Calculated properties

Calculations on oxygen interstitial in a-InGaZnO4 (at a site where it rests at charge 0 as a peroxide ion, with O bonded to Ga at 2.04 Å, Zn at 2.16 Å, In at 2.27 Å, and O bonded to Ga at 2.06 Å, Ga at 2.15 Å, In at 2.42 Å) with DD-PBE0 (remark: a learned potential made the glass; not checked against measurements, and a related check on crystals missed; a single hole may be bound too weakly; one site in one model) yield a (0/−) CTL below the CBM of 0.92 eV, a (−/2−) CTL below the CBM of 1.53 eV, a (0/−) CTL above the VBM of 2.61 eV and a (−/2−) CTL above the VBM of 2.00 eV.